Computed values

We ran HSE06 on r²SCAN geometries on interstitial H (charge 0; as H on metal; nearest metals Zn at 1.7 Å, Ga at 2.1 Å, Ga at 2.6 Å, Ga at 2.7 Å and Ga at 3.1 Å) in amorphous InGaZnO_x (In/Ga/Zn molar ratio 1/4/1) (remark: not checked against measurements; a learned potential made the glass; this form is never the stable one in HSE06) and found that its second-moment width √M2 of the full In, Ga and H ESR hyperfine envelope is 19.5 mT, its standard deviation σ of the entire In, Ga and H hyperfine pattern in ESR after removing the nucleus with the largest contribution is 4.4 mT and its spin-density participation ratio normalised to a cell of about 170 atoms is 0.030.

When an O vacancy holding one H (charge 0; as H on metal; the missing O was bonded to 1 In and 2 Ga; nearest metals Ga at 1.6 Å, Ga at 1.9 Å, In at 2.5 Å, Zn at 3.3 Å and In at 3.5 Å) in amorphous InGaZnO_x (In/Ga/Zn molar ratio 1/3/2) is calculated with r2SCAN meta-GGA (remark: not checked against measurements; a learned potential made the glass; it may ionize in a larger cell; this form is never the stable one in HSE06), the second-moment width √M2 of the full In, Ga and H ESR hyperfine envelope is 128.1 mT, the standard deviation σ of the entire In, Ga and H hyperfine pattern in ESR after removing the nucleus with the largest contribution is 80.6 mT and the spin-density participation ratio normalised to a cell of about 170 atoms is 0.039.

When interstitial H (charge 0; with a neutral H atom or a hole on O) in amorphous Ga-Zn oxide (Ga:Zn = 1:1) is calculated with HSE06 on r²SCAN geometries (remark: not checked against measurements; a learned potential made the glass; such forms are almost never the stable ones; some sites aren't minima in HSE06; some sites ionize in HSE06), the standard deviation of the full EPR spectrum due to In, Ga and H hyperfine coupling, averaged over 8 sites is 16.6 mT, the minimum standard deviation of the full EPR spectrum due to In, Ga and H hyperfine coupling among 8 sites is 14.6 mT, the maximum standard deviation of the full EPR spectrum due to In, Ga and H hyperfine coupling among 8 sites is 20.4 mT and the site-to-site scatter (1σ, 8 sites) in the standard deviation of the entire EPR pattern arising from In, Ga and H hyperfine interactions is 1.8 mT.

When an O vacancy holding one H (charge 0; as H on metal; the missing O was bonded to 1 In, 1 Ga and 1 Zn; nearest metals Zn at 2.1 Å, Ga at 2.2 Å, In at 2.3 Å, Zn at 2.8 Å and In at 3.0 Å) in underdense amorphous InGaZnO4 of density 5.24 g/cm³ is calculated with LAK on r²SCAN geometries (remark: not checked against measurements; a learned potential made the glass; this form is never the stable one in HSE06), the second-moment width √M2 of the full In, Ga and H ESR hyperfine envelope is 696.7 mT, the standard deviation σ of the entire In, Ga and H hyperfine pattern in ESR after removing the nucleus with the largest contribution is 8.1 mT and the spin-density participation ratio normalised to a cell of about 170 atoms is 0.026.

We ran HSE06 on r²SCAN geometries on an O vacancy (charge +1; the missing O was bonded to 3 In and 1 Ga; nearest metals In at 1.9 Å, Ga at 2.2 Å, In at 2.7 Å, In at 3.4 Å and In at 3.6 Å) in amorphous In-Ga-Zn oxide (In:Ga:Zn = 2:1:1) (remark: not checked against measurements; a learned potential made the glass; this form is never the stable one in HSE06) and found that its second-moment width √M2 of the full In, Ga and H ESR hyperfine envelope is 220.3 mT, its standard deviation σ of the entire In, Ga and H hyperfine pattern in ESR after removing the nucleus with the largest contribution is 27.4 mT and its spin-density participation ratio normalised to a cell of about 170 atoms is 0.049.

We ran r2SCAN meta-GGA on interstitial H (charge 0; as H on metal; nearest metals Ga at 2.1 Å, Ga at 2.2 Å, Ga at 2.9 Å, Ga at 2.9 Å and In at 3.1 Å) in In-Ga-O in the amorphous phase (In:Ga at. ratio 1:5) (remark: not checked against measurements; a learned potential made the glass; the structure isn't a minimum in HSE06; this form is never the stable one in HSE06) and found that its second-moment width √M2 of the full In, Ga and H ESR hyperfine envelope is 21.2 mT, its standard deviation σ of the entire In, Ga and H hyperfine pattern in ESR after removing the nucleus with the largest contribution is 7.2 mT and its spin-density participation ratio normalised to a cell of about 180 atoms is 0.020.

We ran HSE06 on r²SCAN geometries on an O vacancy (charge +1; the missing O was bonded to 1 In, 1 Ga and 1 Zn; nearest metals Ga at 1.9 Å, Zn at 2.3 Å, In at 2.5 Å, Ga at 3.2 Å and Zn at 3.2 Å) in amorphous In-Ga-Zn oxide (In:Ga:Zn = 1:2:1) (remark: not checked against measurements; a learned potential made the glass; this form is never the stable one in HSE06) and found that its second-moment width √M2 of the full In, Ga and H ESR hyperfine envelope is 87.5 mT, its standard deviation σ of the entire In, Ga and H hyperfine pattern in ESR after removing the nucleus with the largest contribution is 26.0 mT and its spin-density participation ratio normalised to a cell of about 170 atoms is 0.031.

When an O vacancy (charge +1; the missing O was bonded to 2 In and 2 Zn; nearest metals Zn at 1.7 Å, In at 2.3 Å, In at 2.8 Å, Zn at 3.1 Å and Ga at 3.1 Å) in amorphous InGaZnO_x (In/Ga/Zn molar ratio 1/1/2) is calculated with LAK on r²SCAN geometries (remark: not checked against measurements; a learned potential made the glass; it may ionize in a larger cell; this form is never the stable one in HSE06), the second-moment width √M2 of the full In, Ga and H ESR hyperfine envelope is 253.1 mT, the standard deviation σ of the entire In, Ga and H hyperfine pattern in ESR after removing the nucleus with the largest contribution is 18.8 mT and the spin-density participation ratio normalised to a cell of about 160 atoms is 0.067.